Simulation summary

compound & symmetry & functional & remark & enthalpy of mixing ΔH_mix from the P63mc end members InP and InAs [meV/atom] \\
\hline
In₃As₂P & #36 & r²SCAN+D3(BJ) & doubtful: it includes the strain energy of another functional's geometry & 1.773 \\